Simulation summary

compound  symmetry  case  functional  remark  result
monoclinic Mo2InBi3O12  No. 15  vanadium-on-In substitution  r²SCAN with HSE06 band edges  -  zero phonon line (hole capture at charge +1) 2.09 eV; relaxation energy (hole capture at charge +1) 1.06 eV; mean phonon energy (hole capture at charge +1) 53 meV; classical barrier to nonradiative capture (hole capture at charge +1) 0.25 eV; emission peak if radiative (hole capture at charge +1) 1.03 eV; emission width at 300 K (hole capture at charge +1) 0.63 eV
Ni3PtSi4  Pm  (011) surface, ending in 2 Si over 2 Ni and, on the other side, ending in Si over Si and NiPt  DFT-r2SCAN  -  mean surface energy 1.58 J/m²; mean tensile surface stress averaged over directions 0.4 N/m
monoclinic RhSr2SbO6  No. 14  F-on-O substitution, Wyckoff 4e, x = 0.19, y = 0.21, z = 0.46  r²SCAN with HSE06 band edges  further charges may be stable  unpaired electrons (charge +1) 0.00; unpaired electrons (charge 0) 1
tetragonal Ag5PO4Se  No. 129  (101) facet, 2 O termination above O, from the bulk band edges  DFT-r2SCAN  -  electron affinity 5.02 eV
orthorhombic As2SO6  No. 18  Cu interstitial  DFT-HSE06  -  transition level above valence band (+2/+1) 1.32 eV; transition level below conduction band (+2/+1) 4.48 eV; transition level above valence band (+1/0) 3.40 eV; transition level below conduction band (+1/0) 2.39 eV; transition level above valence band (0/-1) 3.61 eV; transition level below conduction band (0/-1) 2.18 eV
TiTaGeC  P63mc  (0001) surface, ending in Ti over C  DFT-r2SCAN  -  work function 4.52 eV
KSbO3-type Ir3La3O11  -  neutral Ir vacancy, Ir-rich chemical potentials  DFT-r2SCAN  -  defect formation energy 3.55 eV
monoclinic HfPaSe4  No. 12  -  r²SCAN+rVV10  -  nearest neighbours (Hf–Se) 2.67 Å; nearest neighbours (Pa–Se) 2.85 Å
tetragonal Pd2Fe  No. 139  single germanium impurity atom  DFT-r2SCAN  it replaces Fe  heat of solution at saturation 0.34 eV; change of volume 2.3 Å³ per solute atom
trigonal TaPtBaO6  No. 149  (10-11) facet, 2 O termination above Pt  DFT-r2SCAN  -  work function 5.77 eV
orthorhombic AgNa3O2  No. 72  Na-on-Ag antisite, at the allowed chemical potentials that minimize its formation energy  r²SCAN with HSE06 band edges  -  formation energy with Fermi level in mid gap 0.31 eV
triclinic Ti2HfCaO7  No. 2  Hf-on-Ca antisite, lattice site 2i, frac. coords [0.25, 0.5, 0.5]  r²SCAN with HSE06 band edges  further charges may be stable  transition level above valence band (+2/+1) 3.77 eV; transition level below conduction band (+2/+1) 0.86 eV